{"formula": "gas-phase dissociation AsH2(OtBu)⁻ → AsH(OtBu)⁻ + H", "xc": "ωB97M-V//ωB97X-D3(BJ)", "remark": "not checked against measurements; the ion is at best metastable", "ΔE of dissociation at 0 K [eV]": 1.58}
{"formula": "CaPd5", "sg": "P6/mmm, no. 191", "xc": "DFT-PBEsol", "remark": "not checked against measurements", "λ": 0.380, "λtr (∥ a)": 0.382, "transport electron-phonon coupling strength λtr for current along c": 0.425, "logarithmic average phonon frequency ω_log [meV]": 11.3}
{"formula": "gaseous Ru(allyl)Cl(CO)⁻", "case": "anion of: (allyl)(carbonyl)chlororuthenium", "xc": "ωB97M-V//ωB97X-D3(BJ)", "ground-state spin multiplicity (2S + 1)": 2}
{"formula": "splitting of a free SnH3(OH) molecule into neutral SnH2(OH) and H fragments", "xc": "CCSD(T)//ωB97X-D3(BJ)", "remark": "not checked against measurements", "dissociation energy at 0 K [eV]": 3.17}